Computed values

Within PET-OMat-S (machine-learned potential), neutral Va_Se (site 5 of 7) in Nb4Se7Te (P3m1) (36-atom simulation cell, with respect to the elemental phases) (remark: doubtful: it includes the strain energy of another functional's geometry) is found to have an energy of formation of 2.68 eV.